Calculated properties

Formula & Case & Theory & Remark & Result \\
\hline
low-cristobalite SiO₂(101) (single-silanol coverage: 4.9 nm⁻²) & band of the O-H stretch of hydrogen-bonded OH bonded to Si (the higher in wavenumber of 2 such; one mode per cell) at the reacting site before the step O-Ru(C5H5)(CO)2* + H2O → O-Ru(OH)(CO)2* + CpH (earlier: RuCpEt(CO)2 binds at O-H and loses Et as C2H6), computational cell 1.6 nm² in area & rev-vdW-DF2 & such values missed their lab check in r2SCAN+rVV10 & harmonic wavenumber 3459 cm-1 \\
amorphous Al2O3 with 7.2 OH per nm² & band of the bend of OH bonded to Al (mixed with the antisymmetric Al-O stretch of OH bonded to three Al; the lower in wavenumber of 2 such; one mode per cell), 1.1 nm² cell & rev-vdW-DF2 & such values missed their lab check in r2SCAN+rVV10; one small patch, and a learned potential made the glass; less sure, as it couples to atoms that were held & harmonic wavenumber 643 cm-1 \\
Ge(110) surface with all other sites capped by H & band of the Ge-H stretch of GeH bonded to three Ge (2 modes per cell) beside the reacting site before the step H2S(g) → SH* + H* (at two bonded surface atoms (bare Ge and bare Ge)), computational cell 1.4 nm² in area & r2SCAN+rVV10 & - & harmonic wavenumber (intensity-weighted mean) 2032 cm-1; anharmonic wavenumber (Morse estimate) 1951 cm-1; harmonic wavenumber with D in place of H 1447 cm-1 \\
3C-SiC & B-vacancy pair (B_Si–V_C), 3C polytype, charge +1, C3v symmetry, local vibrational mode: the only one, mostly of atoms other than the defect's B, 2-fold degenerate, in a phonon gap & PBEsol at r2SCAN's lattice & its lab check passed, but had no case like this & harmonic wavenumber 687 cm-1 \\
hydroxylated monoclinic HfO2(-111), with 2.3 terminal OH and 2.3 bridging OH per nm² & loss peak (mostly the O-H stretch of hydrogen-bonded OH bonded to two Hf; the higher in wavenumber of 2 such) in the infrared difference spectrum (after less before, reacting groups only, field normal to the surface, 20 cm-1 line width) of the step O-H* + O-MoO2Cl* → (O)2MoO2* + HCl (earlier: MoO2Cl2 binds at O-H and loses Cl as HCl), 1.3 nm² cell & r2SCAN+rVV10 & such values missed their lab check in r2SCAN+rVV10; other bonds also changed, which the equation doesn't show; the product may have lower forms & harmonic wavenumber 3670 cm-1 \\
GaN(10-10), with one NH2 on each top Ga and one H on each top N & band of the Ga-N stretch of NH2 bonded to Ga (2 modes per cell) at the reacting site after the step N-H* + HfCl4 → N-HfCl3* + HCl, 1.0 nm² cell & r2SCAN+rVV10 & the product may have lower forms & harmonic wavenumber (intensity-weighted mean) 617 cm-1; harmonic wavenumber with D in place of H 594 cm-1 \\
β-Si₃N₄(0001) functionalized with NH₂ at 6.0/nm² and NH at 6.0/nm² & band of the Hf-N stretch of NH2 bonded to Hf (mixed with the motion of the slab's own bonds; one mode per cell) at the reacting site after the step N-H* + N-Hf(NH2)3* → (N)2Hf(NH2)2* + NH3 (earlier: HfCl4 binds at N-H and loses Cl as HCl, then NH3 replaces the grafted group's Cl with NH2, releasing HCl (three times)), computational cell 1.5 nm² in area & rev-vdW-DF2 & such values missed their lab check in r2SCAN+rVV10; the product may have lower forms; less sure, as it couples to atoms that were held & harmonic wavenumber 565 cm-1 \\
amorphous InGaZnO₄ surface carrying 6.9 × 10¹⁴ OH/cm² & band of the C-C stretch of CH3 bonded to C (mixed with the rock of CH3 bonded to C; skeletal bend at C bonded to three C and N; the highest in wavenumber of 4 such; 2 modes per cell) at the reacting site before the step O-SiH2(NHtBu)* + H2O → O-SiH2(OH)* + tBuNH2 (earlier: SiH2(NHtBu)2 binds at O-H and loses NHtBu as tBuNH2), computational cell 1.2 nm² in area & rev-vdW-DF2 & such values missed their lab check in r2SCAN+rVV10; one small patch, and a learned potential made the glass & harmonic wavenumber (intensity-weighted mean) 1211 cm-1 \\
bare Mo(110) & band of the antisymmetric Ru-C stretch of CH2 bonded to C and Ru (2 modes per cell) at the reacting site after the step Ru(dmbd)(CO)3 → Ru(dmbd)(CO)2* + CO* (dmbd = 2,3-dimethylbutadiene), 1.1 nm² cell & PBEsol & such values missed their lab check in r2SCAN+rVV10; the product may have lower forms & harmonic wavenumber (intensity-weighted mean) 350 cm-1 \\
bare Si(001) slab with the (2×1) reconstruction & band of the Ge-H stretch of GeH2 bonded to Ge (mixed with the antisymmetric Ge-H stretch of GeH2 bonded to two Ge; the higher in wavenumber of 2 such; one mode per cell) at the reacting site after the step Ge2H6(g) → Ge2H5* + H* (at the two atoms of one dimer (bare Si and bare Ge)), computational cell 2.4 nm² in area & PBEsol & the product may have lower forms & harmonic wavenumber 2059 cm-1 \\
clean Ru(0001) & band of the antisymmetric deformation of CH3 bonded to Al (2 modes per cell) at the reacting site before the step AlMe2* → AlMe* + Me* (earlier: AlMe3 monomer dissociates at its bond to Me), computational cell 1.0 nm² in area & r2SCAN+rVV10 & such values missed their lab check in r2SCAN+rVV10; one Me had left the Al atom beforehand, which the equation doesn't show; other bonds also changed, which the equation doesn't show & harmonic wavenumber (intensity-weighted mean) 1427 cm-1; harmonic wavenumber with D in place of H 1032 cm-1 \\
C-type Y₂O₃ & Al-vacancy pair (Al_Y–V_O), charge -2, C1 symmetry, local vibrational mode: the 2nd highest of 2, mainly a stretch of O-Al & PBEsol at r2SCAN's lattice & its lab check passed, but had no case like this; may lie within the host's longitudinal optical band & harmonic wavenumber 600 cm-1 \\